## YSb on ZnO(0001)
DFT-r2SCAN results
interface energy E_int: -2.36 J/m2

## In2AsP (110)–NiSb interface
DFT-r2SCAN results
interface energy E_int: 0.71 J/m2